Computed values

| compound | space group | theory | atomic volume [Å^3/atom] |
|---|---|---|---|
| BaLa$_{2}$TiS$_{5}$ | I4/mcm | PBE | 24 |